We ran r2SCAN on a Zn atom (bonded to 4 O; 3.35 Å from the defect) at an O vacancy (charge +2; the missing O was bonded to 1 In, 1 Ga and 2 Zn; nearest metals Ga at 1.9 Å, Zn at 2.3 Å, Zn at 2.3 Å, In at 2.8 Å and Zn at 3.4 Å) in amorphous oxide with a metal composition of In:Ga:Zn = 1:3:2 (remark: not checked against measurements; a learned potential made the glass; without the cell's charged background, about 0.2 eV higher per unit of positive charge; with the core hole its sign may differ) and found that its initial-state Zn 1s binding-energy shift (relative to its element's mean in the defect-free film) is 0.13 eV and its initial-state Zn 1s binding-energy shift (relative to the same atom without the defect) is 0.12 eV.
When C-doped Σ11 (113)[1-10] symmetric tilt grain boundary in fcc Ag (preferred interstitial site, areal solute density 1/0.70 nm⁻²) is calculated with r2SCAN (remark: this method missed its lab check), the segregation energy from an interstitial site in bulk Ag (negative if bound) is -0.31 eV.